Calculated properties

According to HSE06, MgSnPAs (space group Cc) has an average distance between Mg and its 4 nearest neighbours of 2.586 angstrom. At the r2SCAN level, Mg2CdSe3 (space group Cmc21) shows an average distance between Mg and its 4 nearest neighbours of 2.573 angstrom.